Task: estimate the DFT (r2SCAN) result for NaAgO (space group I4/mmm).
Answer: CBM effective mass 0.58 m₀

Task: estimate the DFT-PBEsol result for Mg2ZnO3 (space group P-3m1) (+2% strain applied along the [0001] axis).
Answer: CBM effective mass 0.29 m₀

Task: estimate the optB88-vdW result for LiAgTaNbO6 (space group C2).
Answer: CBM effective mass 1.11 m₀

Task: estimate the MS2 result for AlGaAs2 (space group P3m1).
Answer: CBM effective mass 0.09 m₀

Q: What does DFT (r2SCAN) give for InAlPAs (space group R3m) (-1.5% biaxial (0001) strain at constant perpendicular cell length)?
A: The CBM effective mass is 0.33 m₀.

Q: What does PBE+D3(BJ) give for NaSb2NbO6 (space group P4mm) (at 2 GPa)?
A: The CBM effective mass is 0.57 m₀.

Task: estimate the DFT-PBEsol result for Pb2HfSnO6 (space group I4mm) (with the lattice vectors of Pb2HfTiO6).
Answer: CBM effective mass 0.30 m₀

Q: What does PBE+D3 give for SnSiO4 (space group F-43m) (at 2 GPa)?
A: The CBM effective mass is 0.46 m₀.

Task: estimate the DFT-PBEsol result for a 2D form of Sn3S2Se4 (biaxial strain ε∥ = +0.8%) (remark: doubtful).
Answer: CBM effective mass 0.33 m₀

Task: estimate the DFT-PBE result for MgZn7O8 (space group Pm) (+0.8% strain applied along the [010] axis).
Answer: CBM effective mass 0.17 m₀

Task: estimate the SCAN result for ScBi2AlO6 (space group R3) (+3% biaxial (0001) strain at constant perpendicular cell length).
Answer: CBM effective mass 0.52 m₀

Q: What does DFT (r2SCAN) give for Mg2SnSiO6 (space group R3) (+1.5% (0001) biaxial strain)?
A: The CBM effective mass is 0.39 m₀.